Computed values

DFT-r2SCAN gives Na2ZrO3 (C2/m) a bulk modulus of 92 GPa.